crystal & symmetry & case & theory & result \\
\hline
Cu3Ni3Sn2 & Pm & +2.4% biaxial strain in the (010) plane, other dimensions held & r2SCAN & mean distance to the closest neighbouring atom 2.613 Å; minimum distance from Cu to its nearest neighbors 2.579 Å; longest center-to-vertex distance in the Cu coordination polyhedron 2.936 Å \\
Ga$_{6}$P$_{2}$AsSb$_{3}$ & P3m1, trigonal & (0001) biaxial strain, ε$_{∥}$ = +2%, ε$_{⊥}$ = 0 & r2SCAN & mean distance to the closest neighbouring atom 2.496 Å; minimum distance from Ga to its nearest neighbors 2.364 Å; longest center-to-vertex distance in the Ga coordination polyhedron 2.678 Å \\
Fe$_{7}$Pd$_{2}$ & P$\bar{3}$m1, trigonal & lattice fixed to that of Fe$_{7}$Co$_{2}$ & PBEsol & mean distance to the closest neighbouring atom 2.370 Å; mean Pd-site bond distance (CN = 8) 2.444 Å \\
ScNbBi & I4/mmm, tetragonal & lattice fixed to that of ScZrBi & r2SCAN & mean distance to the closest neighbouring atom 3.008 Å; mean Nb-site bond distance (CN = 12) 3.141 Å \\
CuCl$_{2}$ & C2/m, monoclinic & lattice fixed to that of CuBr$_{2}$ & rev-vdW-DF2 & mean distance to the closest neighbouring atom 2.321 Å; mean Cl-site bond distance (CN = 2) 2.321 Å \\
scheelite-type BaWO$_{4}$ & - & shear strain of +4.5% between the [001] and [110] directions & HSE06 & mean distance to the closest neighbouring atom 1.936 Å; minimum distance from W to its nearest neighbors 1.782 Å; longest center-to-vertex distance in the W coordination polyhedron 1.785 Å \\
ErZrCo$_{2}$ & Amm2, orthorhombic & - & PBEsol & mean distance to the closest neighbouring atom 2.510 Å; unit-cell parameter a 3.648 Å; b lattice parameter 3.638 Å; c-axis lattice parameter 10.16 Å; shortest interatomic distance involving Co 2.343 Å \\
LiTiSe$_{2}$ & R$\bar{3}$m, rhombohedral & lattice fixed to that of LiCrSe$_{2}$ & r2SCAN & mean distance to the closest neighbouring atom 2.627 Å; mean Ti-site bond distance (CN = 6) 2.609 Å \\
Sc$_{2}$C & P$\bar{3}$m1, trigonal & (0001) biaxial strain, ε$_{∥}$ = -2.25%, ε$_{⊥}$ = 0 & r2SCAN & mean distance to the closest neighbouring atom 2.251 Å; minimum distance from Sc to its nearest neighbors 2.251 Å; longest center-to-vertex distance in the Sc coordination polyhedron 2.251 Å \\
NbW$_{2}$S$_{5}$Te & Cm, monoclinic & (010) biaxial strain, ε$_{∥}$ = -1.5%, ε$_{⊥}$ = 0 & r²SCAN+D3(BJ) & mean distance to the closest neighbouring atom 2.436 Å; minimum distance from W to its nearest neighbors 2.374 Å; longest center-to-vertex distance in the W coordination polyhedron 2.704 Å \\
UPdSb$_{2}$ & P4/nmm, tetragonal & (001) biaxial strain, ε$_{∥}$ = +3%, ε$_{⊥}$ = 0 & PBEsol & mean distance to the closest neighbouring atom 2.963 Å; minimum distance from Sb to its nearest neighbors 2.768 Å; longest center-to-vertex distance in the Sb coordination polyhedron 3.292 Å \\
CdMnSi & P4/nmm, tetragonal & lattice fixed to that of MgMnSi & r2SCAN & mean distance to the closest neighbouring atom 2.528 Å; mean Cd-site bond distance (CN = 9) 2.852 Å \\
HfTiSi$_{2}$O$_{8}$ & P3, trigonal & lattice fixed to that of HfGeSi$_{2}$O$_{8}$ & r2SCAN & mean distance to the closest neighbouring atom 1.653 Å; mean Ti-site bond distance (CN = 4) 1.798 Å \\
Ba$_{2}$Pt$_{2}$Pd$_{2}$P$_{3}$ & I$\bar{4}$m2, tetragonal & lattice fixed to that of Ca$_{2}$Pt$_{2}$Pd$_{2}$P$_{3}$ & r2SCAN & mean distance to the closest neighbouring atom 2.525 Å; mean Ba-site bond distance (CN = 15) 3.163 Å \\
PbSi$_{4}$C$_{4}$Sn & Cm, monoclinic & lattice fixed to that of GeSi$_{4}$C$_{4}$Sn & r2SCAN & mean distance to the closest neighbouring atom 1.972 Å; mean Pb-site bond distance (CN = 4) 2.513 Å \\
BaRh3Zn2 & P6/mmm & -3.6% biaxial strain in the (0001) plane, other dimensions held & r2SCAN & mean distance to the closest neighbouring atom 2.624 Å; minimum distance from Ba to its nearest neighbors 3.130 Å; longest center-to-vertex distance in the Ba coordination polyhedron 3.356 Å \\
Mn3Co4Al & Cmmm & +2.25% biaxial strain in the (001) plane, other dimensions held & PBEsol & mean distance to the closest neighbouring atom 2.460 Å; minimum distance from Mn to its nearest neighbors 2.450 Å; longest center-to-vertex distance in the Mn coordination polyhedron 2.468 Å \\
Y$_{3}$PdZn$_{2}$ & P4/mmm, tetragonal & +2.4% strain along [001], no Poisson relaxation & r2SCAN & mean distance to the closest neighbouring atom 3.069 Å; minimum distance from Zn to its nearest neighbors 3.083 Å; longest center-to-vertex distance in the Zn coordination polyhedron 3.622 Å \\
V$_{5}$Rh$_{6}$Ni & Immm, orthorhombic & -3% strain along [100], no Poisson relaxation & r2SCAN & mean distance to the closest neighbouring atom 2.557 Å; minimum distance from Ni to its nearest neighbors 2.549 Å; longest center-to-vertex distance in the Ni coordination polyhedron 2.688 Å \\
PdAu$_{3}$Sn$_{6}$ & P3m1, trigonal & (0001) biaxial strain, ε$_{∥}$ = -2.4%, ε$_{⊥}$ = 0 & r2SCAN & mean distance to the closest neighbouring atom 2.763 Å; minimum distance from Pd to its nearest neighbors 2.698 Å; longest center-to-vertex distance in the Pd coordination polyhedron 2.864 Å \\
CsHS & P2$_{1}$/m, monoclinic & lattice fixed to that of CsHSe & HSE06 & mean distance to the closest neighbouring atom 2.034 Å; mean first-shell distance ⟨R⟩ for the S site 1.344 Å \\
MgCdZnHgS$_{4}$ & Pmm2, orthorhombic & lattice fixed to that of MgCdZnHgSe$_{4}$ & PBEsol & mean distance to the closest neighbouring atom 2.553 Å; mean S-site bond distance (CN = 4) 2.577 Å \\
La3Ag3Sb4 & I-43d & on the lattice of La3Au3Sb4 & r2SCAN & mean distance to the closest neighbouring atom 2.930 Å; mean Ag-site bond distance (CN = 8) 2.986 Å \\
V3Cr3Ge2 & R32 & +1.6% biaxial strain in the (0001) plane, other dimensions held & r2SCAN & mean distance to the closest neighbouring atom 2.406 Å; minimum distance from Cr to its nearest neighbors 2.340 Å; longest center-to-vertex distance in the Cr coordination polyhedron 2.897 Å \\